Simulation summary

Crystal; Symmetry; Case; Functional; Remark; Density of states within about 0.4 eV of the Fermi energy [states/eV per atom]
Sn4Sb3Te; Cmmm; -; r2SCAN+rVV10; -; 0.440
Hf₃N; #182; -; v2-sregTM; doubtful: the average over energy may be far from the value at the Fermi level itself, and can even change the other way; 0.499
Ba₂RhIr₃Sn₄; #115; -; r2SCAN+SOC; -; 0.600
Pt5Cu7; C2/m; neutral Pt vacancy (site 2 of 3), 36-atom cell; HISS; -; 0.308